Simulation summary

- BaAuSn (space group P-6m2): HSE06 hybrid DFT elastic stiffness coefficient c13 31.89 GPa, elastic stiffness coefficient c33 33.47 GPa, elastic stiffness coefficient c44 26.21 GPa, Poisson's ratio ν_H in the Hill approximation 0.271, polycrystalline longitudinal sound velocity 2.920 km s⁻¹, v_t (polycrystal) 1.636 km s⁻¹
- V2Ru3Zn (space group P4/mmm), -1.6% uniaxial strain along [001]: AM05 DOS within ~0.2 eV of E_F 0.684 states/eV per atom